Q: What does r2SCAN give for HfZr5In4 (P4/mmm)?
A: The CIELAB lightness L* is 75, the CIELAB a* is 1, the CIELAB yellow-blue coordinate b* is 2 and the C*ab is 2.

Task: estimate the r2SCAN+rVV10 shifted to the HSE06 gap result for MgBrCl (P2₁/m).
Answer: index of refraction for c-polarized light (589 nm) 1.79, n (E ∥ a, λ = 589 nm) 1.81 and refractive index along the b axis at 589 nm 1.81

Q: What does r2SCAN+rVV10 give for MgAs₂S₄ (C2/m)?
A: The electron density-of-states effective mass is 0.79 m₀, the conduction-band effective DOS at room temperature is 1.8e+19 cm⁻³, the energy distance from the lowest conduction band to the next is 1.47 eV, the effective mass of a hole (m*h) is 0.73 m₀, the mdh* is 1.4 m₀ and the NV (300 K) is 4.4e+19 cm⁻³.

Task: estimate the r2SCAN result for YSc₄Rh₅ (P4/mmm).
Answer: yttrium 4d occupation number per atom 2.1, occupied Y 4d band center relative to the Fermi level -2.68 eV, scandium 3d occupation number per atom 1.8, occupied Sc 3d band center relative to the Fermi level -2.69 eV, rhodium 4d occupation number per atom 8.4 and occupied Rh 4d band center relative to the Fermi level -2.84 eV

Q: What does r2SCAN give for Pt₇CuBi₂Sb₂ (I4/mmm)?
A: The ΔEf is -0.26 eV per atom.

Q: What does r2SCAN give for Li₃Ga₂ (R3̄m)?
A: The elastic constant C11 is 118 GPa, the elastic constant C12 is 14.3 GPa, the elastic constant C13 is 6.2 GPa, the elastic constant C33 is 93.9 GPa, the elastic constant C44 is 33.0 GPa and the elastic constant C14 is -20.8 GPa.

Task: estimate the r2SCAN+rVV10 result for Cs₂PdSe₂ (Immm).
Answer: electron effective mass along the b axis 0.90 m₀, me* along a 0.96 m₀ and electron effective mass along the c axis 6.0 m₀

Q: What does r2SCAN+rVV10 give for DyPaS₄ (P2/m)?
A: The m*e (∥ layers) is 3.5 m₀, the electron density-of-states effective mass is 6.5 m₀, the conduction-band effective DOS at room temperature is 4.1e+20 cm⁻³, the energy distance from the lowest conduction band to the next is 0.01 eV, the effective mass of a hole (m*h) is 1.0 m₀ and the in-plane hole effective mass is 0.87 m₀.